Calculated properties

B3LYP-D4/C-PCM gives the second transition state in the aqueous cleavage of the Si-O bond of Si(OH)3-OPO(OH)2 (a cluster model of phosphosilicate glass) by F⁻ (3 further explicit waters, etchant at 1 mol/L, associative path; at this point: Si-O breaks) a Si-O distance (bond to the leaving group) of 2.306 Å and a magnitude of the imaginary frequency of 134 cm-1. B3LYP-D4/C-PCM gives the first intermediate in the aqueous cleavage of the Si-O bond of SiF3-OSi(NH2)3 (a cluster model of silicon oxynitride) by HF2⁻ (3 further explicit waters, etchant at 1 mol/L, associative path; at this point: adduct) a Si-O distance (bond to the leaving group) of 1.656 Å. B3LYP-D4/C-PCM predicts that the first intermediate in the aqueous cleavage of the Si-O bond of Si(OSiH3)F2-OSiH3 (a cluster model of SiO2) by HCl (3 further explicit waters, etchant at 1 mol/L, its parts already together, associative path; at this point: adduct) has a Si-O distance (bond to the leaving group) of 1.639 Å. B3LYP-D4/C-PCM predicts that the intermediate in the aqueous cleavage of the Si-O bond of Si(CH3)3-OSi(OH)3 (a cluster model of a silylated oxide or low-k film) by water (helped by ethylenediamine) (3 further explicit waters, etchant at 1 mol/L, associative path; at this point: adduct) has a Si-O distance (bond to the leaving group) of 1.942 Å.